Computed values

| Compound | Space group | Functional | n_max − n_min | Optical refractive index |
|---|---|---|---|---|
| Be₃CuGaO₅ | R3m | r2SCAN, of the electrons alone, at long wavelengths | 0.244 | 2.067 |
| BMoO₃ | R3̄c | HSE06, on the structure from r2SCAN+U, of the electrons alone, at long wavelengths | 0.091 | 2.031 |
| Zr3SeS5 | Pnma | r2SCAN, of the electrons alone, at long wavelengths | 0.779 | 2.971 |
| TaO(AsO4) | Cc | r2SCAN, of the electrons alone, at long wavelengths | 0.234 | 1.962 |